Formula	Case	Theory	Remark	Reaction energy from the separated reactants to the adsorbed products [eV]
bare (110) face of tungsten	reaction AcOH → OAc* + H* (by O-H scission; AcOH = acetic acid), 1.13 nm² cell	r²SCAN+rVV10	not checked against measurements	-3.07